According to DFT-r2SCAN, SnO2 (P42/mnm) heavily doped with Ce to 1.7×10²¹ cm⁻³ (6.25% substitution of Sn) (neutral dopants in a periodic supercell, undoped r2SCAN lattice parameters) (remark: not checked against measurements) has a mean linear eigenstrain of the cell of 0.626 %, a stress-free strain along c of 0.764 %, a lattice strain perpendicular to the c axis upon cell relaxation of 0.557 %, a (Δa/a)/N_dopant of 3.63 Å³ and a calculated change in Eg due only to the lattice strain from the dopants of -0.223 eV.